Computed values

crystal & system & theory & remark & ΔBE (Ti 2p, same atom, with defect minus without) [eV] \\
\hline
TiN(001)–amorphous Al$_{2}$O$_{3}$–TiN(001) junction with O added at an areal density of 5.2 nm⁻² & Ti atom (bonded to 4 N at 1.98 to 2.17 Å and 2 O at 2.15 to 2.22 Å; 3.2 Å from the defect's centre; in the electrode's outer plane) at Al on N's site (2.1 Å into the amorphous Al2O3 from the electrode's outer plane) in a stack & r2SCAN ΔSCF & atoms' shifts narrowly missed their lab check; one small model of the interface; the stack has a lower, rebuilt form; includes a wider rearrangement of the stack; atoms move off their sites & -0.53 \\